Calculated properties

[PBEsol on r2SCAN+rVV10 geometries] short-circuited asymmetric capacitor of tetragonal PbTiO3 (001) (P4mm) on SrRuO3(001) with SrO termination, topped by Pd(001), 17 cation planes thick, ending in TiO2, cubic perovskite SrRuO3 and fcc Pd strained to fit the film, abrupt single-domain model (remark: not checked against measurements; sensitive to spin; a band edge is near the Fermi level in r2SCAN+rVV10, so carriers may spill into the film; carriers spilled into the film in r2SCAN+rVV10, so barriers and fields reflect a pinned band edge, not the interface): difference between the polarities in the two interfaces' mean electron barrier (polarized up minus down) = 0.31 eV
[TASK on r2SCAN+rVV10 geometries] ferroelectric o-phase (Pca21) ZrO2 (001) layer between two grounded Mo (110) contacts, 8 cation planes thick, bcc Mo strained to fit the film, abrupt single-domain model, polarization counted from cubic fluorite, with 1/2 O added for each outermost cation at its top interface (remark: not checked against measurements): difference between the polarities in the two interfaces' mean electron barrier (polarized up minus down) = 0.03 eV
[LDA on r2SCAN+rVV10 geometries] wurtzite-type Al0.67Sc0.33N(0001) capacitor with Ti-terminated TiN(111) electrodes at zero bias, 8 cation planes thick, ordered alloy with zigzag chains of the rarer cation, rock-salt TiN strained to fit the film, abrupt single-domain model, with 1/3 N removed and 1/3 O added for each outermost cation at its top interface (remark: not checked against measurements; the electrode is strained by up to 5.6%; a band edge may be pinned at the Fermi level): difference between the polarities in the two interfaces' mean electron barrier (polarized up minus down) = -0.32 eV